DFT results

Formula & Symmetry & Theory & Remark & D$_{calc}$ [g/cc] \\
\hline
BaTa$_4$O$_{11}$ (barium tantalum oxide) & #182 & DFT-r2SCAN & elastically unstable & 8.00 \\